DFT results

Ga1 Li1 S1 Se1 in I212121, biaxial ε_∥ = -0.75%, (001) plane
functional: HSEsol
calculated band gap: 3.71 eV

Al1 B1 P1 Sb1 in P3m1, biaxial ε_∥ = +2%, (0001) plane
functional: HSE06
calculated band gap: 1.36 eV

S2 Ta1 in R-3m, uniaxial [1-100] strain of -1.6%
functional: HSE06+D3(BJ)
calculated band gap: 0.00 eV

Hf1 Ni3 Zr2 in P4/mmm
functional: HSEsol
calculated band gap: 0.00 eV

Ni1 Pd4 in C2/m
functional: SOGGA
calculated band gap: 0.00 eV

Al1 As3 In4 N2 in R3m, lattice parameters set to Ga4AlN2As3 values
functional: PBEsol
calculated band gap: 0.00 eV

Mo3 Ta1 Ti1 in I4mm
functional: HSE06
calculated band gap: 0.00 eV

Sb2 Sn1 Te4 in R-3m
functional: HISS
calculated band gap: 0.61 eV

O1 Zn1, shear strain of +6.75% between the [0001] and [1-100] directions
functional: HSEsol
calculated band gap: 2.31 eV
measured: unstrained O1 Zn1 (wurtzite, P63mc): band gap = 3.2 eV

Ca1 Cu2 Ge2 Sc1 in P-3m1
functional: HSE12
calculated band gap: 0.00 eV

F3 Fr1 Pb1 in Pm-3m
functional: HSE06
calculated band gap: 3.88 eV

As2 Ga1 In3 N2 in Cmm2
functional: HSE06
calculated band gap: 0.00 eV

Ca1 H6 Ir1 Li1 in F-43m
functional: N12
calculated band gap: 3.45 eV

SrSnO2 in Pmmn
functional: HSE06
calculated band gap: 1.83 eV

Ba1 S3 Sr2 in Immm
functional: HSEsol
calculated band gap: 3.13 eV

CuHg2GaSe2S2 in P1
functional: vdW-DF-cx
remark: doubtful: the gap is so narrow that the bands may be crossed or inverted
calculated band gap: 0.05 eV